Computed values

r2SCAN meta-GGA gives La3Ge7 in Cmmm, no. 65 a formation energy of -0.55 eV per atom. r2SCAN meta-GGA predicts that Am2CrGa6 in Fm-3m, no. 225 has a formation energy of -0.44 eV per atom. r2SCAN+rVV10 gives CsBiMgTe3 in P21/m, no. 11 a formation energy of -0.85 eV per atom. r2SCAN meta-GGA gives TbAuAl in Pnma, no. 62 a formation energy of -0.88 eV per atom.